Computed values

At the derived from Berry phases for the Born charges (r²SCAN+U) level, Y2W2O7 (I41/a) shows a largest principal component of the Born dynamical charge on tungsten of 6.05 e.